First-principles data

GaMe adsorbed on hydroxylated α-Al2O3(0001), with 15.3 bridging OH per nm² (coverage 0.73 per nm², intact) was studied in HSE06-D3//r2SCAN+rVV10 (remark: not checked against measurements), where its adsorption energy, defined as E(adsorbate/surface) − E(surface) − E(free adsorbate) equals -0.97 eV.

Within HSE06 on r2SCAN geometries, an O atom (bonded to 1 In, 1 Ga and 2 Zn; 2.91 Å from the defect) at an O vacancy holding one H (charge +1; as H on metal; the missing O was bonded to 3 In and 1 Ga; nearest metals Ga at 1.7 Å, In at 2.3 Å, In at 2.6 Å, In at 2.7 Å and In at 3.3 Å) in amorphous InGaZnO_x (In/Ga/Zn molar ratio 3/1/1) (remark: such values missed their lab check; a learned potential made the glass; the sign means little, as η is near 1) is found to have a NQCC C_Q for ¹⁷O of -2.06 MHz.

the second transition state in the aqueous cleavage of the Si-O bond of Si(OH)3-OH by HF2⁻ (1 further explicit water, etchant at 1 mol/L, associative path; at this point: Si-O breaks and H transfer) was studied in B3LYP-D4/C-PCM, where its Si-O bond distance (bond to the leaving group) equals 1.873 angstrom and its magnitude of the imaginary vibrational frequency equals 109 cm⁻¹.

Within r2SCAN, interstitial H in amorphous In-Ga-Sn-Zn oxide (In:Ga:Sn:Zn = 2:1:1:2) (charge -1, hydroxyl O bonded to In at 2.22, 2.27 and 2.34 Å, next O at 2.06 Å from H) (remark: a learned potential made the glass; this method's wavenumbers just missed their lab check) is found to have a harmonic O–H stretch wavenumber of 3480 cm⁻¹, an O–H bond length of 0.978 angstrom and a Bader charge on H of 0.59 e.

Within ωB97M(2) with measured sublimation enthalpies and rev-vdW-DF2's formation energy of the solid, the reaction TaCp(CO)4(g) + 4 SiH2I2(g) → TaSi2(s) + 2 SiI4(g) + 5/2 C2H4(g) + 4 CO(g) + 3/2 H2(g) (remark: the same calculation in ωB97M-V missed its lab check) is found to have a ΔH_rxn(298 K) of 1.22 eV.

Within one-shot HSE06 on r2SCAN+rVV10 orbitals and geometries, a free-standing (110) slab of monoclinic (P21/c) ZrO2 with 8 cation layers (peroxo groups on both surfaces from 1 additional O per 39 Å² on each) (remark: not checked against measurements) is found to have a surface energy γ (mean of both faces, relative to the crystal and free O2 at 0 K) of 1.5 J/m^2, a ΔE vs. bulk m-phase (P21/c) and free O2 at 0 K of 461.7 meV per cation, an energy to add oxygen from O2 to the adsorbate-free film as peroxide, per added atom (negative if downhill) of 0.392 eV and an ionization potential change ΔI compared with the bare slab (bulk valence band top to vacuum level, both faces averaged) of 0.49 eV.

Within ωB97X-D3(BJ), gaseous Mo(PH3)⁺ (sextet, cation of: (phosphine)molybdenum) is found to have an E_ZPE of 0.740 eV, a lowest normal-mode frequency (harmonic) of 274 cm⁻¹ and a highest normal-mode frequency (harmonic) of 2540 cm⁻¹.

Within HSE06, substitutional mercury on the aluminum site (Hg_Al) in wurtzite aluminium nitride (μ_tot(q = 0) = 1 μB, μ_tot(q = -1) = 0 μB) (remark: such energies were too low in their lab check) is found to have a vertical luminescence energy for conduction-band electron capture, initial defect charge 0 of 3.78 eV, a vertical optical transition energy for electron ionization at q = -1 of 4.93 eV, a vertical emission energy for radiative hole capture at charge state -1 of 0.67 eV and a vertical photoionisation energy for hole release from charge state 0 of 1.81 eV.

Within r2SCAN+rVV10, the reaction Si4H10(g) → Si2H5* + Si2H5* (dissociative adsorption) at two bonded surface atoms (bare Si and bare Si) on otherwise H-covered Si(110) (1.25 nm² cell) (remark: crowded by its periodic images) is found to have a zero-point vibrational contribution to the activation energy out of the adsorbed precursor state of -0.05 eV and a ZPE(TS) − ZPE(separated reactants) of -0.06 eV.

tungsten incorporated at one lattice site of the aluminum plane that terminates the (001) surface of theta-phase CuAl2 was studied in rev-vdW-DF2, where its height of the tungsten atom over the uppermost atoms of the pristine surface equals -0.19 angstrom, its off-center displacement of W equals 0.29 angstrom, its shortest W–Al distance equals 2.64 angstrom, its shortest W–Cu distance equals 2.84 angstrom, its W Bader charge equals -2.05 e and its maximum host-atom displacement Δr_max equals 1.10 angstrom.

Within PBEsol, Cu on the Al site at the coincidence interface between RuAl(110) and Ti-terminated TiN(111) (area per solute 1.64 nm², supercell with 13:21 surface cells, rotation angle 11.3°, in-plane strains in TiN of 1.7% and -1.2%) (remark: the same calculation in r2SCAN missed its lab check; an idealized interface, with no sites tried inside the TiN; the conductor would break within itself first) is found to have a solute-induced change in the work of separation per solute atom in the Rice-Wang model, solute on the TiN side after fracture (negative = embrittling) of 1.86 eV.

RhSi in Pnma was studied in rev-vdW-DF2 (remark: not checked against measurements), where its Gibbs free energy of formation at 200 °C (harmonic approximation) equals -0.780 eV per atom, its Gibbs free energy of formation at 300 °C (harmonic approximation) equals -0.780 eV per atom and its Gibbs free energy of formation at 400 °C (harmonic approximation) equals -0.780 eV per atom.

a neutral S atom interacting with a neutral Ba atom in vacuum (lowest-energy state found, with respect to the isolated atoms) was studied in scalar-relativistic r2SCAN (remark: not checked against measurements), where its interaction energy at a separation of 0.6 Å equals 918.3 eV, its interaction energy at a separation of 0.7 Å equals 554.0 eV, its interaction energy at a separation of 0.8 Å equals 356.8 eV, its interaction energy at a separation of 0.9 Å equals 242.8 eV, its interaction energy at a separation of 1 Å equals 166.3 eV and its interaction energy at a separation of 1.1 Å equals 114.2 eV.

Within DD-RSH-CAM, an interstitial carbon atom (C_i) in cubic gallium monoarsenide (remark: a lower state may be missing; spin-orbit coupling matters here, and is left out; this method missed its lab check) is found to have a charge-state transition level (+/0) referenced to the VBM of 0.59 eV, a charge-state transition level (+/0) under the CBM of 0.98 eV, a charge-state transition level (0/-) referenced to the VBM of 1.07 eV and a charge-state transition level (0/-) under the CBM of 0.50 eV.

A Zn atom (bonded to 4 O at 1.94 to 1.99 Å) in amorphous gallium zinc oxide with an atomic Ga:Zn ratio of 1:2 (defect-free, melt-quenched sample 1) was studied in HSE06 on r2SCAN geometries (remark: such values missed their lab check; a learned potential made the glass), where its zinc-67 quadrupolar coupling C_Q equals -12.9 MHz.

Within a collision-limit estimate on CCSD(T)//PBE0-D3(BJ) with Lindemann falloff, the gas-phase reaction MoF4 → MoF3 + F (remark: not checked against measurements) is found to have a log k upper limit (base 10, k in s⁻¹) at 300 °C and 100 Pa N2 of -22.4.